Computed values

1. Ti2Ni3Si4 (Cmce): r²SCAN reflectance (450 nm) 46 %, reflectance (550 nm) 48 %, reflectance (633 nm) 50 %, reflectance (650 nm) 50 %
2. calcium platinum arsenide CaPt2As2 (P4/nmm, #129): r²SCAN reflectance (450 nm) 38 %, reflectance (550 nm) 45 %, reflectance (633 nm) 58 %, reflectance (650 nm) 61 %
3. intermetallic Nb6MoRu (Pm-3, #200): r²SCAN reflectance (450 nm) 65 %, reflectance (550 nm) 68 %, reflectance (633 nm) 66 %, reflectance (650 nm) 66 %
4. Ba2Pd3Ga4Sn (P-4m2): r²SCAN reflectance (450 nm) 49 %, reflectance (550 nm) 59 %, reflectance (633 nm) 65 %, reflectance (650 nm) 65 %